First-principles data

Formula & Symmetry & System & Method & Result \\
\hline
cubic BKMgO3 & #198 & - & r²SCANh & formation energy -2.65 eV per atom \\
monoclinic BiCsMo2O8 & #13 & - & r²SCAN & magnetic moment 0.00 μB per atom \\
orthorhombic Bi24O41V2 & #16 & - & HSE & computed band gap with spin-orbit coupling 2.48 eV \\
orthorhombic CN2Ti3 & #71 & - & r²SCAN+DMFT at 600 K with no U on the anions, paramagnetic, from the conductivity under 0.5 eV & plasma energy of the conductivity under 0.5 eV by DMFT 6.16 eV \\
triclinic B2Mg2O5 & - & - & HSE & lattice thermal conductivity along a at 300 K by the Boltzmann equation in HSE06 10.04 W/(m K); lattice thermal conductivity along b at 300 K by the Boltzmann equation in HSE06 9.12 W/(m K); lattice thermal conductivity along c at 300 K by the Boltzmann equation in HSE06 8.99 W/(m K); free path beyond which half of the heat is carried at 300 K by the Boltzmann equation in HSE06 28.2 nm; mean lattice thermal conductivity with one isotope of each element at 300 K by the Boltzmann equation in HSE06 9.63 W/(m K); share of the heat-carrying phonons' scattering that is by four-phonon collisions at 300 K by the Boltzmann equation in HSE06 9.0 % \\
tetragonal Fe16Si7Zr6 & #139 & - & r²SCAN, quasi-harmonic to first order & mean linear thermal expansion at 300 K by r2SCAN 10.4 10⁻⁶/K; mean linear thermal expansion from 300 to 1000 K by r2SCAN 11.1 10⁻⁶/K; mean Grüneisen parameter at 300 K by r2SCAN 1.56; thermal pressure coefficient at 300 K by r2SCAN 4.39 MPa/K \\
VCoSb & F-43m & (111) surface & r²SCAN & surface energy 1.45 J/m² \\
orthorhombic B3Nb2 & #63 & - & r²SCAN & ratio of the second-greatest to the greatest of the three principal plasma energies 0.89; share of sunlight that a flat surface absorbs 36 %; transmittance of daylight through a film 200 nm thick 0.00 %; plasmonic quality −ε1/ε2 at 555 nm 0.05; reflectance at 555 nm 54 %; contrast of the reflectance between polarisations at 555 nm 3 points \\
tetragonal Ge2Hf3 & #127 & - & r²SCAN & shear modulus 93 GPa; Young's modulus 230 GPa \\
tetragonal ordered ZnTe0.2Se0.8 & #82 & - & r²SCANh & computed band gap 2.38 eV \\
tetragonal Ga2GeMgN4 & #121 & - & Meep, on r²SCAN with the gap of HSE06 & efficiency of a flat lens's zone at 532 nm 41.9 % \\
Rb2BaO2 & P21/c & - & PBE0, of the electrons alone, at long wavelengths & birefringence 0.037; refractive index 1.733 \\